1. ZrNiRhPt [No. 47]: DFT (r2SCAN) EFG V$_{zz}$ (Pt) 12.2 ×10²¹ V/m², EFG asymmetry (Pt) 0.85
2. Cr$_{5}$Ge$_{3}$C [No. 193]: DFT (r2SCAN) asymptotic Curie temperature -318 K
3. Li$_{4}$WO$_{5}$ [No. 2], W-site Nb (NbW), under the most favorable growth conditions for the defect: r²SCAN with HSE06 band edges energy of defect formation with the Fermi level at the gap centre 0.19 eV
4. CuMnS$_{4}$ [No. 14]: r²SCAN with spin–orbit coupling anisotropy constant K 0.016 MJ/m³, μ₀H_a 0.085 T